Simulation summary

PBE gives Li2TaNbO6 [R-3] a C13 of 96.38 GPa, a C33 of 274.9 GPa, a C44 of 109.9 GPa, a Poisson's ratio from the Hill-averaged bulk and shear moduli of 0.219, a longitudinal sound speed in the polycrystalline material of 6.814 km/s and a transverse sound velocity vt of the polycrystalline aggregate of 4.088 km/s.
GFN1-xTB (tight binding) predicts that ZrMoS4 [P-6m2] (remark: doubtful: it relaxed to a cell whose proportions differ from the given one's by over 8%) has a C13 of 15.78 GPa, a C33 of 74.45 GPa, a C44 of 7.53 GPa and a Poisson's ratio from the Hill-averaged bulk and shear moduli of 0.327.